Computed values

Calculations on aqueous-phase scission of the germanium–silicon bond in Ge(SiH3)2(OH)-SiH3 (a molecular model for SiGe) by the F⁻ ion (3 further explicit waters, etchant at 1 mol/L, associative path) with ωB97M-V/SMD//B3LYP-D4 (remark: this method missed its lab check) yield a relative electronic energy of the pre-reactive complex (separated reactants set to zero) of -42.3 kJ mol⁻¹, an electronic energy change from the separated reactants to the first intermediate (adduct) of -27.6 kJ mol⁻¹, an E_el(TS2, Ge–Si cleavage) − E_el(separated reactants) of 73.4 kJ mol⁻¹, an E_elec rel. to isolated reactants (2nd intermediate, bond broken, new group on centre) of 64.7 kJ mol⁻¹, an electronic energy of TS3 (H transfer) relative to the separated reactants of 89.6 kJ mol⁻¹ and an electronic energy ΔE of the product complex referenced to the free reactants of -35.9 kJ mol⁻¹.